DFT results

The bound vacancy–fluorine pair in Ir [#225] (vacancies in equilibrium, under 1 bar each of HF and H2, if no compound forms) was studied in RPBE on rescaled r2SCAN geometries (remark: not checked against measurements), where its log10 of the equilibrium concentration of dissolved F in atoms per host atom at 100 °C equals -66.1, its log10 of the equilibrium concentration of dissolved F in atoms per host atom at 400 °C equals -38.0 and its log10 of the equilibrium concentration of dissolved F in atoms per host atom at 800 °C equals -24.9. A F interstitial (F_i) in ScAl [#221] (under 1 bar of F2, if no compound forms) was studied in r2SCAN+rVV10 on rescaled r2SCAN geometries (remark: not checked against measurements; beyond the dilute limit, so only a formal value), where its log10 of the equilibrium concentration of dissolved F in atoms per host atom at 100 °C equals 39.7, its log10 of the equilibrium concentration of dissolved F in atoms per host atom at 400 °C equals 20.5 and its log10 of the equilibrium concentration of dissolved F in atoms per host atom at 800 °C equals 11.7.